HSE06 predicts that orthorhombic BiMg2O6As (space group Cmcm) has a volume of 13.2 Å³/atom.

r2SCAN predicts that cubic Fe2Li (space group Fd-3m) has a net magnetic moment of 1.77 μB/atom.

r2SCAN gives tetragonal Rh2TcTi3 (space group P4/mmm) a shear modulus of 79 GPa and a Young's modulus of 210 GPa.

r²SCAN+rVV10 predicts that Al2BiAs (space group P-4m2) has a net magnetic moment of 0.00 μB/atom.